A Cu_{Ir} center (next to 4 Ir and 4 Ni) in La2Ir5Ni5 intermetallic (Pmmm) (substitution level 1/10) was studied in HSE, where its density of states within about 0.4 eV of the Fermi level equals 0.557 states/eV per atom.
Within GGA-PBEsol, a V_{La}^× center in lanthanum thallium selenide (LaTlSe2) (R-3m) (28-atom supercell, elemental reference states) is found to have a formation energy of 7.29 eV.
Within HSE, a neutral Sb vacancy (site 1 of 3) in Cu11Sb3 (Pm) (28-atom cell) is found to have a density of states within about 0.4 eV of the Fermi level of 0.210 states/eV per atom.
An Au_{Nb} center (5-fold site) in tetragonal Nb4N3 (substitution level 1/20) was studied in GGA-PBEsol, where its density of states within about 0.4 eV of the Fermi level equals 0.420 states/eV per atom.
A Co_{Ir} center in lanthanum iridium oxide (LaIrO4) (P21/c) (substitution level 1/4) was studied in HSE (remark: doubtful: the cells may be in different spin or electronic states, so their differences needn't come from the stated change), where its density of states within about 0.4 eV of the Fermi level equals 0.011 states/eV per atom.
Neutral vanadium on the silicon site in VSr3Si2O8 (P-3m1) (42-atom supercell, elemental reference states) was studied in HSE (remark: doubtful: it includes the strain energy of another functional's geometry), where its formation energy equals 1.86 eV.
A Pd_{Pt}^× center in MgZrPtPd intermetallic (F-43m) (32-atom supercell, elemental reference states) was studied in SevenNet-l3i5 (machine-learned potential), where its formation energy equals 0.71 eV.
InGaP2 (Cmmm) was studied in HSE, where its shear modulus (Hill average) equals 33.55 GPa, its Young's modulus (Hill average) equals 86.95 GPa, its Poisson's ratio (Hill average) equals 0.296, its Vickers hardness (empirical estimate) equals 5.066 GPa, its longitudinal speed of sound in a polycrystal equals 5.224 km/s and its transverse speed of sound in a polycrystal equals 2.813 km/s.
A V_{Te}^× center in indium bismuth telluride (In5Bi2Te) (Fmm2) (32-atom supercell, elemental reference states) was studied in PET-OMat-S (machine-learned potential), where its formation energy equals 1.24 eV.
Within vdW-DF2, a V_{W}^× center (site 4 of 4) in tantalum tungsten molybdenum nitride (TaW4MoN6) (P3m1) (48-site supercell) is found to have a density of states within about 0.4 eV of the Fermi level of 0.580 states/eV per atom.
Within HISS+SOC, Cr2W8Nb3TiTa2 (Pm) is found to have a density of states within about 0.4 eV of the Fermi level of 0.604 states/eV per atom.
Within GGA-PBEsol, Ti2HfC2N (I4mm) is found to have an elastic constant C33 of 595.4 GPa, an elastic constant C44 of 189.7 GPa, a Poisson's ratio (Hill average) of 0.194, a longitudinal speed of sound in a polycrystal of 8.086 km/s, a transverse speed of sound in a polycrystal of 4.983 km/s and an elastic Debye temperature of 746.2 K.
Within MS-B86bl, the (0001) surface of V2WMo2 intermetallic (R-3m) (8.9 Å thin film) (remark: doubtful: it includes the strain energy of another functional's geometry) is found to have a surface energy of 3.27 J/m2.
Within LDA, ScPd4ZnGa2 intermetallic (Immm) is found to have a density of states within about 0.4 eV of the Fermi level of 0.391 states/eV per atom.
Within HSE, cadmium tin sulfide (Cd2SnS4) (I-4) is found to have a volume of 26.2 Å³/atom.
Within MS1, the (001) surface of MoNi2 intermetallic (Cmcm) (8.3 Å thin film) is found to have a theoretical band gap of 0.00 eV.
The (110) surface of ScTiNi2 intermetallic (P4/mmm) (4.3 Å thin film) was studied in HSE, where its density of states within about 0.2 eV of the Fermi level equals 0.747 states/eV per atom.
A neutral Ni vacancy in NiCuSn2 (Pmma) (32-atom cell) was studied in HSE, where its density of states within about 0.4 eV of the Fermi level equals 0.360 states/eV per atom.
A Sn_{Ga} center in ordered In0.75Ga0.25Bi (P-43m) (substitution level 1/4) was studied in PET-OMat-S (machine-learned potential), where its substitution energy equals 0.00 eV.
A neutral Al vacancy (next to 9 Al and 2 Mn) in MnCoAl12 (Amm2) (28-atom cell) was studied in GGA-PBEsol, where its density of states within about 0.4 eV of the Fermi level equals 0.375 states/eV per atom.
A Cd_{Hg} center in HgCuAgSiSe4 (I-4) (substitution level 1/4) was studied in r²SCAN, where its substitution energy equals -0.96 eV.
Within HSE, Ge substituting for Sn in ZnSnSb2 (I-42d) (1 in 10) is found to have a theoretical widest gap near the Fermi level of 0.568 eV and a theoretical gap between filled and empty levels of 0.568 eV. Experimentally, undoped ZnSnSb2 (chalcopyrite, I-42d) has a band gap of 0.4 eV.
The (11-20) surface of LaRu intermetallic (P63/mmc) (9.7 Å thin film) was studied in r²SCAN, where its mean distance to the nearest neighbour equals 2.661 Å, its distance between the film's outermost nuclei equals 7.394 Å and its shortest distance between two atoms equals 2.422 Å.
A Bi_{Mo} center in ordered W0.5Mo0.5STe (P21/m) (substitution level 1/4) was studied in HSE06+D3(BJ), where its substitution energy equals 3.82 eV.
Within r²SCAN, a V_{In}^× center in magnesium nickel indium germanide (Mg3NiIn3Ge2) (P31m) (27-site supercell) is found to have a density of states within about 0.4 eV of the Fermi level of 0.318 states/eV per atom.
Within HSE, a slab cut parallel to the (11-20) plane of barium titanium fluoride (BaTiF6) (thickness t ≈ 7 Å) is found to have a theoretical smallest direct gap of 7.020 eV.
ordered Sn0.5Ge0.5SSe (P21/m) was studied in DD-r²SCANH, where its theoretical widest gap near the Fermi level equals 1.220 eV and its theoretical gap between filled and empty levels equals 1.220 eV.
Within HSE, the (100) surface of ordered Rb0.5Li0.5Cl (P4/nmm) (9.4 Å thin film) is found to have a surface energy of 0.18 J/m2.
A V_{Ni}^× center in MoRu2Ni intermetallic (P4/mmm) (32-site supercell) was studied in AM05, where its density of states within about 0.4 eV of the Fermi level equals 0.922 states/eV per atom.
An Au_{Hg} center in cesium lithium mercury telluride (CsLiHgTe2) (I-4m2) (substitution level 1/5) was studied in HSE (remark: doubtful: it includes the strain energy of another functional's geometry), where its substitution energy equals 1.14 eV.
zinc cadmium mercury oxide (Zn3CdHg2O6) (Cm) was studied in HSE, where its formation energy equals -0.93 eV/atom.
ordered YAgTe1.5S0.5 (Cm) was studied in r²SCAN, where its hole mass (harmonic mean over directions) equals 0.383 m_e, its shear modulus (Hill average) equals 23.78 GPa, its Young's modulus (Hill average) equals 61.74 GPa, its energy of mixing from YAgS2 and YAgTe2 in the P-421m structure equals 16.58 meV/atom, its Poisson's ratio (Hill average) equals 0.298 and its longitudinal speed of sound in a polycrystal equals 3.694 km/s.